Calculated properties

rhombohedral BaSrPtSi (space group R3m, no. 160); SOGGA; density of states within about 0.2 eV of the Fermi level: 0.823 states/eV per atom; mean Fermi velocity: 2.642 10⁵ m/s
monoclinic Ti4Mo3 (space group C2/m, no. 12), (001) face, 10.4 Å film; DFT-LDA; density of states within about 0.2 eV of the Fermi level: 1.173 states/eV per atom
LaScC (space group Pmmn); GGA-PBEsol; density of states within about 0.2 eV of the Fermi level: 1.082 states/eV per atom; shear modulus (Hill average): 21.15 GPa; Young's modulus (Hill average): 54.64 GPa; Poisson's ratio (Hill average): 0.292; longitudinal speed of sound in a polycrystal: 3.836 km/s; transverse speed of sound in a polycrystal: 2.081 km/s
orthorhombic Ta6W5Al (space group Immm, no. 71), (001) face, 20.5 Å film; r2SCAN+rVV10; density of states within about 0.2 eV of the Fermi level: 0.660 states/eV per atom
rhombohedral Co4ZnGa3 (space group R-3m, no. 166), (11-20) face, 10.0 Å film; GGA-PBEsol; density of states within about 0.2 eV of the Fermi level: 0.828 states/eV per atom
Mg2ScPd2 (space group P-3m1); HSE; density of states within about 0.2 eV of the Fermi level: 0.449 states/eV per atom
rhombohedral Au3Cu (space group R-3m, no. 166); BEEF-vdW; density of states within about 0.2 eV of the Fermi level: 0.283 states/eV per atom; mean Fermi velocity: 12.18 10⁵ m/s
CaRhZn (space group Pnma), (010) surface, 13.1 Å film; GGA-PBEsol; density of states within about 0.2 eV of the Fermi level: 0.435 states/eV per atom
orthorhombic TaCo2B4 (space group Immm, no. 71); GGA-PBEsol; density of states within about 0.2 eV of the Fermi level: 0.284 states/eV per atom; shear modulus (Hill average): 207.7 GPa; Young's modulus (Hill average): 511.3 GPa; Poisson's ratio (Hill average): 0.231; longitudinal speed of sound in a polycrystal: 7.782 km/s; transverse speed of sound in a polycrystal: 4.604 km/s
tetragonal CaMg5La4 (space group P4/mmm, no. 123); SOGGA; density of states within about 0.2 eV of the Fermi level: 1.012 states/eV per atom
tetragonal WRuNi2 (space group I4/mmm, no. 139), (100) face, 7.3 Å film; GGA-PBEsol; density of states within about 0.2 eV of the Fermi level: 1.073 states/eV per atom
tetragonal V5RuFe4 (space group P4/mmm, no. 123), (101) face, 8.5 Å film; r²SCAN (remark: doubtful); density of states within about 0.2 eV of the Fermi level: 0.769 states/eV per atom; spin polarisation near the Fermi level: -10.01 %; largest spin moment on one atom: 2.949 μB
TlSe-type In0.5Ga0.5Se, (100) face, 8.1 Å film; v2-sregTM; density of states within about 0.2 eV of the Fermi level: 0.129 states/eV per atom
Mg6PtAg2 (space group P-3m1), (10-10) surface, 4.1 Å film; HSE (remark: doubtful); density of states within about 0.2 eV of the Fermi level: 0.324 states/eV per atom
V2RhC (space group P63/mmc); SOGGA; density of states within about 0.2 eV of the Fermi level: 0.791 states/eV per atom
hexagonal Y3IrNi2Al3 (space group P-62m, no. 189), (10-10) face, 18.1 Å film; r2SCAN-L; density of states within about 0.2 eV of the Fermi level: 0.866 states/eV per atom